Calculated properties

At the r2SCAN + T-matrix and Boltzmann transport level, a substitutional zirconium impurity at the silicon site in zinc blende Ge0.5Si0.5 (ordered model, neutral, Zr relaxed off the site, 1e20 defects/cm³) (remark: this method missed its lab check; the real, disordered material conducts heat much less well) shows an average defect scattering rate of 0.5 THz phonons from mass contrast alone of 0.0075 ns⁻¹, an average defect scattering rate of 1 THz phonons from mass contrast alone of 0.14 ns⁻¹, an average defect scattering rate of 1.5 THz phonons from mass contrast alone of 0.97 ns⁻¹, an average defect scattering rate of 2 THz phonons from mass contrast alone of 5.9 ns⁻¹, an average defect scattering rate of 3 THz phonons from mass contrast alone of 37 ns⁻¹ and an average defect scattering rate of 4 THz phonons from mass contrast alone of 17 ns⁻¹.

According to ωB97M-V//r2SCAN+rVV10, H2Se adsorbed on α-cristobalite SiO2(101) with 2.4 × 10¹⁴ OSiMe3 and 2.4 × 10¹⁴ OH per cm² (coverage 0.61 per nm², intact) (remark: not checked against measurements; one of several forms of this termination) has an adsorption energy E_ads (negative = exothermic) of -0.44 eV.

According to LAK on r2SCAN geometries, an In atom (bonded to 5 O and 1 H; to 6 O without the defect; 2.05 Å from the defect) at an O vacancy holding one H (charge +1; as H on metal; the missing O was bonded to 3 In; nearest metals In at 2.0 Å, In at 2.2 Å, In at 2.2 Å, Ga at 3.0 Å and Zn at 3.1 Å) in amorphous indium gallium zinc oxide with an atomic ratio of In:Ga:Zn = 4:2:3 (remark: such values missed their lab check, which had only other elements; a learned potential made the glass) has a C_Q(¹¹⁵In) of -288 MHz.

At the harmonic transition-state theory on r2SCAN+rVV10//rev-vdW-DF2 level, the surface step MoO2(acac)* → MoO2* + acac* on the Mo(321) surface (acac: acetylacetonate) (remark: the same calculation in rev-vdW-DF2 missed its lab check on barriers; a lower path, on which other bonds change too, may exist; a much lower path may exist) shows a log10 of the forward rate coefficient in s⁻¹ at 200 °C of -8.6, a log10 of the forward rate coefficient in s⁻¹ at 300 °C of -4.5, a log10 of the forward rate coefficient in s⁻¹ at 400 °C of -1.6 and a log₁₀(k_−1/s⁻¹), reverse step, per site with θ = 1 for each reacting adsorbate, T = 300 °C of -10.9.

According to rev-vdW-DF2//r2SCAN+rVV10, the reaction O-H* + HfI4 → O-HfI3* + HI at a full inhibitor layer of trimethoxy(propyl)silane (bound by Si(nPr)(OMe)3 + H* → SiC5H13O2* + CH4O; 2.5 per nm²) on a-HfO2 with an OH site density of 6.7 sites/nm² (1.19 nm² cell) (remark: not checked against measurements; one patch of a glass that a learned potential made) has a ΔE_rxn (separated reactants → adsorbed products) of -0.49 eV.

At the ωB97X-D3(BJ) level, the gas-phase reaction Si(CH3)3(NHSi(CH3)3) + SiCl(OSiH3)3 → SiCl(CH3)3 + Si(CH3)3(NHSi(OSiH3)3) (second reactant: a molecular model of a chloride; surface modeled: silica) shows an entropy of the singlet transition state relative to the separated reactants at 298 K and 1 bar of -266.1 J/(mol K) and a ZPE correction to the singlet barrier height measured from the isolated reactants of 14.0 kJ mol⁻¹.

According to HSE06 on r2SCAN geometries, an H atom (neighbours Ga at 1.79 Å (which has 3 O), Ga at 2.16 Å (4 O); nearest O at 2.32 and 2.51 Å; H at 0.910 Å) at an O vacancy holding two H (charge +1; as H2; the missing O was bonded to 4 Ga; nearest metals Ga at 1.9 Å, Ga at 2.2 Å, Ga at 2.3 Å, Ga at 2.3 Å and Ga at 3.3 Å) in amorphous In-Ga-O with In:Ga = 1:2 (remark: not checked against measurements; a learned potential made the glass; this form is never the stable one in HSE06) has a ¹H isotropic hyperfine coupling constant of 116 MHz, a ¹H HFCC (smallest-magnitude principal component) of 92.0 MHz, a ¹H HFCC (intermediate-magnitude principal component) of 95.0 MHz and a largest-magnitude principal value of the ¹H hyperfine tensor of 161 MHz.

At the DFT-r2SCAN level, an O atom (bonded to 3 Ga; 3.30 Å from the defect) at an O vacancy (charge 0; the missing O was bonded to 3 Ga; nearest metals Ga at 1.3 Å, Ga at 1.7 Å, Ga at 3.0 Å, Ga at 3.2 Å and Ga at 3.3 Å) in amorphous-phase Ga2O3 (remark: not checked against measurements; a learned potential made the glass; includes a lasting rearrangement of the glass; with the core hole its sign may differ) shows an initial-state chemical shift of the O 1s binding energy from its mean in the defect-free film of -0.27 eV and an O 1s binding energy shift in the initial-state approximation, relative to the same atom without the defect of -0.32 eV.

At the a collision-limit estimate on PBE0-D3(BJ) level, the gas-phase reaction GaH2(OEt) → GaH(OEt) + H (remark: not checked against measurements) shows a log10 k_∞ (s⁻¹), upper bound, 200 °C of -18.3, a log10 k_∞ (s⁻¹), upper bound, 300 °C of -12.1 and a log10 k_∞ (s⁻¹), upper bound, 400 °C of -7.8.

According to transition-state theory on HSE06-D3(BJ)//r2SCAN+rVV10, the reaction O-H* + MoOF4 → O-MoOF3* + HF on β-Si3N4(0001) with surface group densities of 6.0 nm⁻² (OH) and 6.0 nm⁻² (NH) (1.50 nm² cell, gas at 10 Pa) (remark: r2SCAN+rVV10 missed its lab check on sticking probabilities; from a constrained structure, not a true saddle; includes a surface proton's move; the slab has a lower form; with estimated vibrations) has a base-10 logarithm of the per-site net rate in s⁻¹ at 150 °C, assuming no competing reactions of -2.0, a base-10 logarithm of the per-site net rate in s⁻¹ at 250 °C, assuming no competing reactions of -1.5, a base-10 logarithm of the per-site net rate in s⁻¹ at 350 °C, assuming no competing reactions of -1.2 and a base-10 logarithm of the per-site net rate in s⁻¹ at 450 °C, assuming no competing reactions of -1.0.

At the PBEsol ΔSCF on HSE06 geometries level, a Si atom (bonded to 1 O at 1.66 Å and 3 Si at 2.34 to 2.46 Å; 2.9 Å from the defect's centre; 2.0 Å into the Si from the interface) at interstitial H (charge 0; spin moment 1 μB; 0.1 Å into the Si from the interface) in a stack of SiO2-covered Si(001) (model #2) (remark: atoms' shifts narrowly missed their lab check; one small model of the interface; the mean of any spin-split line; the frozen core made Si's shifts 12% too large in test molecules) shows a Si 2p chemical shift relative to the same atom in the absence of the defect of -0.04 eV.

According to HSE06 on r2SCAN geometries, GaN (P63mc) with Ge on 6.25% of the N sites (2.7×10²¹ cm⁻³) (periodic array of neutral dopants, at the undoped r2SCAN lattice, no spin-orbit coupling) (remark: not checked against measurements; the valence band edge is ill-defined) has a theoretical mean energy of the lowest majority-spin impurity band in the gap (above the valence band edge) of 0.20 eV, a theoretical bottom of the lowest majority-spin impurity band in the gap (above the valence band edge) of -0.08 eV, a theoretical top of the lowest majority-spin impurity band in the gap (above the valence band edge) of 0.75 eV, a degree of filling of the lowest majority-spin impurity band in the forbidden gap of 100 %, a share on Ge of the lowest majority-spin impurity band in the gap of 31 % and a share on Ge's neighbors of the lowest majority-spin impurity band in the gap of 33 %.